First-principles data

formula; case; functional; remark; initial-state In 1s binding-energy shift (relative to its element's mean in the defect-free film) [eV]; initial-state In 1s binding-energy shift (relative to the same atom without the defect) [eV]
amorphous InGaZnO4 of low density (5.24 g/cm³); "In atom (bonded to 5 O and 1 H; to 5 O without the defect; 2.17 Å from the defect) at an O vacancy holding two H (charge 0; as two H on metals; the missing O was bonded to 2 In and 2 Zn; nearest metals Zn at 2.1 Å, In at 2.2 Å, Zn at 2.6 Å, In at 3.2 Å and Ga at 3.4 Å)"; DFT-r2SCAN; "not checked against measurements; a learned potential made the glass; includes a lasting rearrangement of the glass; with the core hole its sign may differ"; 0.27; -0.08
non-crystalline In–Ga–Zn oxide with [In]:[Ga]:[Zn] = 1:1:2; "In atom (bonded to 4 O; 3.81 Å from the defect) at an O vacancy (charge 0; the missing O was bonded to 2 Ga and 1 Zn; nearest metals Ga at 1.6 Å, Ga at 1.6 Å, Zn at 2.4 Å, Zn at 3.2 Å and Zn at 3.6 Å)"; DFT-r2SCAN; "not checked against measurements; a learned potential made the glass; with the core hole its sign may differ"; -0.04; -0.11
amorphous In-Ga-Zn oxide (In:Ga:Zn = 4:2:3); "In atom (bonded to 5 O; 2.57 Å from the defect) at an O vacancy holding two H (charge +2; as one H on metal and a hydroxyl; the missing O was bonded to 3 In; nearest metals In at 2.0 Å, In at 2.2 Å, In at 2.2 Å, Ga at 3.0 Å and Zn at 3.1 Å)"; DFT-r2SCAN; "not checked against measurements; a learned potential made the glass; without the cell's charged background, about 0.2 eV higher per unit of positive charge; with the core hole its sign may differ"; 0.34; 0.43
non-crystalline In–Ga–Zn oxide with [In]:[Ga]:[Zn] = 5:1:3; "In atom (bonded to 6 O; 3.89 Å from the defect) at an O vacancy (charge +2; the missing O was bonded to 1 In, 1 Ga and 2 Zn; nearest metals Zn at 2.0 Å, Zn at 2.3 Å, In at 2.6 Å, Ga at 2.9 Å and Ga at 3.2 Å)"; DFT-r2SCAN; "not checked against measurements; a learned potential made the glass; includes a lasting rearrangement of the glass; without the cell's charged background, about 0.2 eV higher per unit of positive charge; with the core hole its sign may differ"; -0.09; -0.23
non-crystalline In–Ga–Zn oxide with [In]:[Ga]:[Zn] = 4:1:1; "In atom (bonded to 5 O; 3.48 Å from the defect) at an O vacancy holding one H (charge +1; as H on metal; the missing O was bonded to 4 In; nearest metals In at 2.0 Å, In at 2.3 Å, In at 2.6 Å, In at 2.6 Å and In at 3.5 Å)"; DFT-r2SCAN; "not checked against measurements; a learned potential made the glass; without the cell's charged background, about 0.2 eV higher per unit of positive charge; with the core hole its sign may differ"; 0.47; 0.09
a-In-Zn-O (cation ratio In:Zn = 2:1); "In atom (bonded to 5 O; 2.68 Å from the defect) at an O vacancy holding two H (charge +2; as one H on metal and a hydroxyl; the missing O was bonded to 4 In; nearest metals In at 2.1 Å, In at 2.2 Å, In at 2.7 Å, In at 3.1 Å and In at 3.5 Å)"; DFT-r2SCAN; "not checked against measurements; a learned potential made the glass; without the cell's charged background, about 0.2 eV higher per unit of positive charge; with the core hole its sign may differ"; 0.31; 0.36
amorphous In-Ga oxide (In:Ga = 1:1); "In atom (bonded to 5 O; 2.11 Å from the defect) at an O vacancy (charge +2; the missing O was bonded to 2 In and 1 Ga; nearest metals In at 2.1 Å, In at 2.7 Å, Ga at 3.0 Å, Ga at 3.1 Å and Ga at 3.2 Å)"; DFT-r2SCAN; "not checked against measurements; a learned potential made the glass; includes a lasting rearrangement of the glass; without the cell's charged background, about 0.2 eV higher per unit of positive charge; with the core hole its sign may differ"; 0.20; 0.03
amorphous In2O3; "In atom (bonded to 6 O; 3.21 Å from the defect) at interstitial H (charge +1; as a hydroxyl; nearest metals In at 2.5 Å, In at 2.5 Å, In at 2.7 Å, In at 2.8 Å and In at 2.9 Å)"; DFT-r2SCAN; "not checked against measurements; a learned potential made the glass; without the cell's charged background, about 0.2 eV higher per unit of positive charge; with the core hole its sign may differ"; -0.25; 0.21
a-In-Ga-O (cation ratio In:Ga = 3:1); "In atom (bonded to 5 O; 2.32 Å from the defect) at an O vacancy (charge +2; the missing O was bonded to 4 In; nearest metals In at 2.0 Å, In at 2.2 Å, In at 2.3 Å, In at 3.0 Å and Ga at 3.2 Å)"; DFT-r2SCAN; "not checked against measurements; a learned potential made the glass; without the cell's charged background, about 0.2 eV higher per unit of positive charge; with the core hole its sign may differ"; 0.19; -0.05
non-crystalline In–Ga–Zn oxide with [In]:[Ga]:[Zn] = 1:3:2; "In atom (bonded to 4 O; to 5 O without the defect; 3.12 Å from the defect) at an O vacancy holding two H (charge +2; as one H on metal and a hydroxyl; the missing O was bonded to 2 Ga and 1 Zn; nearest metals Ga at 1.9 Å, Ga at 2.0 Å, Zn at 2.9 Å, Ga at 3.3 Å and Ga at 3.3 Å)"; DFT-r2SCAN; "not checked against measurements; a learned potential made the glass; without the cell's charged background, about 0.2 eV higher per unit of positive charge; with the core hole its sign may differ"; 0.21; 0.69
non-crystalline In–Ga–Zn oxide with [In]:[Ga]:[Zn] = 5:1:6; "In atom (bonded to 6 O; 2.61 Å from the defect) at interstitial H (charge -1; as a hydroxyl; nearest metals In at 2.6 Å, In at 2.7 Å, In at 2.7 Å, Zn at 2.8 Å and Ga at 2.9 Å)"; DFT-r2SCAN; "not checked against measurements; a learned potential made the glass; metals trap two of the electrons, and in HSE06 such forms are almost never as stable as charge +1; includes a lasting rearrangement of the glass; without the cell's charged background, about 0.2 eV higher per unit of positive charge; with the core hole its sign may differ"; -0.05; 0.29
non-crystalline In–Ga–Zn oxide with [In]:[Ga]:[Zn] = 1:2:1; "In atom (bonded to 5 O; 3.52 Å from the defect) at an O vacancy (charge +2; the missing O was bonded to 1 In and 2 Ga; nearest metals Ga at 2.0 Å, In at 2.4 Å, Ga at 2.6 Å, Zn at 2.6 Å and In at 3.2 Å)"; DFT-r2SCAN; "not checked against measurements; a learned potential made the glass; includes a lasting rearrangement of the glass; without the cell's charged background, about 0.2 eV higher per unit of positive charge; with the core hole its sign may differ"; 0.27; -0.01